formula; case; theory; remark; result
amorphous Al2O3 with 7.2 OH per nm²; "surface Al atom (bonded to 5 O, and to F of the adsorbate; 2.0 Å below the adsorbate-free surface's top heavy atom) beside intact adsorbed TaF5, coverage 0.90 per nm²"; r2SCAN ΔSCF on r2SCAN+rVV10 geometries; "its lab check passed, but had no case like this; one small patch, and a learned potential made the glass; the surface is metastable, as it has a lower form; a bond of the surface opens"; "Al 2p3/2 relative binding energy (substrate line set to zero) 0.50 eV; initial-state component of the Al 2p3/2 binding energy shift with respect to the substrate line 0.33 eV; Al 2p3/2 XPS shift due to final-state effects, measured from the substrate's own peak 0.17 eV"
clean NiAl(110) surface; "surface Al atom (bonded to 8 Ni and 5 Al, and to N of the adsorbate; 2.0 Å below the adsorbate-free surface's top heavy atom) beside reacted NF3 (split into N (on Al and Ni) and 3 × F (on Al)), coverage = 1.08/nm2"; RPBE ΔSCF on r2SCAN+rVV10 geometries; "its lab check passed, but had no case like this; other products may be lower"; Al 2p3/2 relative binding energy (substrate line set to zero) 0.34 eV
clean RuAl(110) surface; "Al atom (in C2H6Al; bonded to 2 C, and to 2 Ru of the surface) of reacted AlMe2Cl (split into C2H6Al (on Ru) and Cl (on Al and Ru)), coverage = 1.00/nm2"; RPBE ΔSCF on r2SCAN+rVV10 geometries; "not checked against measurements; other products may be lower"; ΔBE(Al 2p3/2) vs. Al bonded to 2 C and Cl in AlMe2Cl(g) (adsorbate-free surface work function added) -3.11 eV